DFT results

NbVO4 (Cmmm, No. 65), uniaxial strain ε = +1.2% along [100] by PBEsol => lattice parameter a 6.647 Å, unit-cell parameter b 6.666 Å, lattice parameter c 2.938 Å, calculated density 5.303 g/cc, mean nearest-neighbour distance 1.976 Å, minimum distance from Nb to its nearest neighbors 2.003 Å